[PBEsol] YNi4B in P6/mmm, no. 191: a-axis lattice constant = 4.915 angstrom, length of lattice vector c = 6.866 angstrom
[r2SCAN] SrHBr in P4/nmm: a-axis lattice constant = 4.228 angstrom, length of lattice vector c = 7.326 angstrom, density = 4.273 g cm⁻³, ⟨d_NN⟩ = 2.750 angstrom, separation of the closest pair of atoms = 2.519 angstrom; vs experiment: a = 4.246, c = 7.276 Å (PbFCl type), density = 4.22 g/cm³ (PbClF type, 298 K)
[r2SCAN] SnGeS3Se in C2/m, no. 12: a-axis lattice constant = 12.53 angstrom, lattice parameter b = 7.134 angstrom, length of lattice vector c = 7.392 angstrom
[r2SCAN] Hf2CN in P-1, no. 2, Cl_C center, 1 in 8: a-axis lattice constant = 3.271 angstrom, lattice parameter b = 5.658 angstrom, length of lattice vector c = 5.663 angstrom, mean distance between the dopant and its 6 nearest neighbours = 2.532 angstrom, volume change per atom = 2.547 %